Simulation summary

## LaYAl2O6 (R32, No. 155), (0001) plane strained biaxially by +1.6%
DFT (PBEsol) results
calculated lowest direct band-gap energy E_dir: 4.548 eV

## PZT 50/50 (I4mm, No. 107), +2.4% [001] uniaxial strain, lateral dimensions fixed
LAK results
calculated lowest direct band-gap energy E_dir: 3.311 eV